Calculated properties

Calculations on MnMo2TiV4 [Pmmn] (-1.6% isotropic strain within the (001) plane) with r²SCAN yield a cell volume per atom of 13.7 Å^3/atom.
With r²SCAN+rVV10, we obtain for C18H8B2N4O4 [P-1] (P = 1 GPa) (remark: doubtful) a conduction-band effective mass of 2.20 m0.
Calculations on Au2F5Pd [C2/m] with r²SCAN+D3(BJ) (remark: doubtful) yield an electronic density of states near the Fermi level (within about 0.2 eV) of 0.249 states/eV per atom.
With PBEsol+D3(BJ), we obtain for Cl4Si [I-43m] (P = 0.5 GPa) a cell volume per atom of 28.7 Å^3/atom.
Calculations on Nb8Ru3Zn [P4/mmm] with GGA-PBEsol (remark: without LO-TO splitting) yield a maximum zone-center phonon frequency (no LO-TO splitting) of 252 cm⁻¹.
With GGA-PBEsol, we obtain for Ga6MnNi5 [Immm] (-1% isotropic strain within the (001) plane) (remark: not the ground state) an electronic density of states near the Fermi level (within about 0.4 eV) of 0.540 states/eV per atom, a spin polarization around the Fermi energy of -1.26 %, a maximum local spin moment of 1.574 μB, an E(ε) − E(0) of 1.990 meV/atom and an avg. in-plane stress (+ = tension) of -2.687 GPa.
Calculations on MoPt3 [Pmmn] with DFT-LDA yield an electronic density of states near the Fermi level (within about 0.2 eV) of 0.727 states/eV per atom.
Calculations on Co4NiPd3 [R-3m] with AM05 yield a calculated band-gap energy of 0.00 eV.
Calculations on TlRbSn2O3 [R-3m] with HSE yield a calculated Eg^dir of 2.107 eV and a 50th-percentile optical transition energy of 5.027 eV.
Calculations on Rb8SSeTe2 [P2/m] with SCAN+rVV10 yield a conduction-band effective mass of 0.32 m0.
With r²SCAN, we obtain for Ga3N4Sc [P-43m] a calculated Eg^dir of 2.918 eV.
With GGA-PBEsol, we obtain for Ca4Au2Se [P21/m] a formation energy per atom of -0.77 eV per atom.
Calculations on Fe3Si2W [P4/mmm] (P = 12 GPa) with SCAN+rVV10 yield a cell volume per atom of 10.5 Å^3/atom.
Calculations on C18H12P4 [P-1] with BEEF-vdW (remark: doubtful) yield a hole effective mass (harmonic mean over directions) of 2.296 m0.
With r²SCAN, we obtain for Ru5Ti3 [P4/mmm] a ρ_calc of 9.410 g cm⁻³, an average nearest-neighbor distance of 2.598 Å, a unit-cell edge length a of 3.042 Å, a unit cell dimension c of 12.38 Å and a mean distance between the ruthenium site and the 14 closest atoms of 2.834 Å.
Calculations on MnPd2Sb [Fm-3m] (using the MnNi2Sb cell parameters) with GGA-PBEsol yield a lowest zone-centre optic mode frequency (negative when imaginary) of 174.4 cm⁻¹.